Calculated properties

Within the study of doping limits (r²SCAN, against HSE06's band edges), Ga2Te5 (I4/m, tetragonal) is found to have a n-type doping limit below the conduction-band bottom of 0.38 eV and a p-type doping limit above the valence-band top of 0.14 eV.
Within HSE06, Al2Mg3Se6 (R3, rhombohedral) is found to have a computed band gap of 3.2 eV.
Within r2SCAN, OsGe2 (C2/m) is found to have a computed band gap of 0.0 eV.
The (100) facet of Cr4Al3GaMg4S16 (P2/m, monoclinic) was studied in r2SCAN (remark: may be polar), where its surface energy equals 0.8 J/m².
Within r2SCAN, FeSi23O48 (C2) (remark: the magnetic order is undecided) is found to have a net moment of 0.1 μB per atom.
Within r2SCAN, Sr3Si4 (Immm) is found to have a computed band gap of 0.0 eV.
Within r²SCAN+rVV10, the (100) facet of CdSb2 (I4122, tetragonal) is found to have a surface energy of 0.5 J/m².
AcCs3F6 (P21/c, monoclinic) was studied in r2SCAN, where its bulk modulus equals 25 GPa.
TiRh2Cu (P4/mmm) was studied in r2SCAN, where its spin polarisation of the current, negative for the minority spin equals 0.00 %, its lowest plasma frequency of any direction equals 3.85 eV, its highest plasma frequency of any direction equals 4.09 eV, its resistivity times mean free path equals 14.0 10⁻¹⁶ Ω m², its resistivity times mean free path, along the best axis equals 13.1 10⁻¹⁶ Ω m² and its resistivity times mean free path, along the worst axis equals 16.2 10⁻¹⁶ Ω m².
Within r2SCAN, Al4As2O9 (Pbam, orthorhombic) is found to have a shear modulus of 81 GPa and a Young's modulus of 199 GPa.
Within OFR2, V5C2 (C2/c, monoclinic) is found to have a density of 6.29 g/cm³ and a states at Fermi level of 0.43 per eV per atom.
The (001) facet of TaZrSi (Pnma, orthorhombic) was studied in r2SCAN, where its surface energy equals 2.5 J/m².
CdMg2Te3 (Cc, monoclinic) (atoms: as cut, against: water) was studied in G0W0@r²SCAN, where its computed band gap by G0W0 equals 3.26 eV.
Within r2SCAN, the (110) facet of OsFe7 (Im-3m, cubic) is found to have a surface energy of 2.6 J/m².
K3SbS3 (P213, cubic) was studied in r2SCAN, where its shear modulus equals 10 GPa and its Young's modulus equals 24 GPa.
Within RPBE, the (31-1) facet of Nb2Hf2C3 (C2/m, monoclinic) is found to have an adsorption energy of whole CO in RPBE of -1.85 eV.
Within r2SCAN, InAsTe3 (P21/m, monoclinic) is found to have an energy of formation of -0.2 eV per atom.
Within r2SCAN, TaSc4N5 (R-3m, rhombohedral) is found to have a bulk modulus of 238 GPa.
Within r2SCAN, Zn23Y6 (Fm-3m, cubic) is found to have an energy of formation of -0.4 eV per atom.
Within r2SCAN, N(i) in In8PdCa2 (P4/mmm, tetragonal) is found to have a binding energy of one added N atom of -0.27 eV, a volume that one added N atom takes up of 3.9 Å³ and a change of the cell's net moment with one N atom added of 0.00 μB.
Within r²SCAN+rVV10, MgCr2S4 (Fd-3m) is found to have a largest atomic moment of 2.79 μB, a magnetisation of 0.54 T and a lead of parallel spins over the best other order of 9 meV per magnetic atom.
Within RPBE, the (001) facet of Mo3NbTa4 (Pmmm, orthorhombic) is found to have an adsorption energy of H by RPBE of -0.868 eV.
Within r2SCAN, InMoTi2 (Fm-3m, cubic) is found to have a shear modulus of 42 GPa and a Young's modulus of 115 GPa.
Within r²SCAN+rVV10, Bi12Au4Ba (Im-3, cubic) is found to have a net moment of 0.0 μB per atom.
Within r²SCAN+rVV10, RuIn15Ag16Te24Se8 (P1, triclinic) (remark: the magnetic order is undecided) is found to have a net moment of 0.0 μB per atom.
Within G0W0@r²SCAN (with r²SCAN's spin-orbit coupling added), Ga4Sr3O9 (P-1, triclinic) is found to have a computed least direct gap by G0W0 with spin-orbit coupling of 5.59 eV and a computed excess of the least direct gap over the band gap by G0W0 with spin-orbit coupling of 0.06 eV.
Interstitial He in MgIn2GeN4 (I-42m) was studied in r2SCAN (remark: in a cell of 16 atoms), where its binding energy of one added He atom equals -1.63 eV and its volume that one added He atom takes up equals 4.1 Å³.
SnLa2O (I-42d, tetragonal) was studied in HSE06 (remark: without spin-orbit coupling), where its computed band gap equals 0.1 eV.
Within r²SCAN+rVV10, GaMg2CuSe4 (I-42m, tetragonal) is found to have a bulk modulus of 60 GPa.
Within r2SCAN, O(i) in Sn2Zn2As3N (C2, monoclinic) is found to have a binding energy of one added O atom of 1.13 eV, a volume that one added O atom takes up of 9.7 Å³ and a change of the cell's net moment with one O atom added of 0.00 μB.
Ni5La2B4 (C2/m, monoclinic) was studied in r2SCAN, where its density equals 7.34 g/cm³, its energy above competing phases equals 3 meV/atom, its cohesive energy equals 5.56 eV/atom and its states at Fermi level equals 0.42 per eV per atom.
Ag2BaGe2 (I4/mmm, tetragonal) was studied in r2SCAN, where its density equals 7.20 g/cm³, its energy above competing phases equals 17 meV/atom, its cohesive energy equals 3.47 eV/atom and its states at Fermi level equals 0.35 per eV per atom.